First-principles data

## B4Ca4K3LiO12 (R3)
r2SCAN results
V/N: 14.4 Å³ per atom

## I2Lu2Sn (P-3m1)
optB86b-vdW results
V/N: 33.2 Å³ per atom